Calculated properties

formula  symmetry  theory  V/N [Å³ per atom]
CrRuB8  P21/c  DFT (r2SCAN)  7.8
cubic Mg2Ni21B6 (magnesium nickel boride)  Fm-3m  DFT (r2SCAN)  9.8
triclinic Ag8In8SbTe7S7At  P1  HSEsol  28.9
trigonal MnCo2Rh6 intermetallic  P-31m  DFT (r2SCAN)  13.2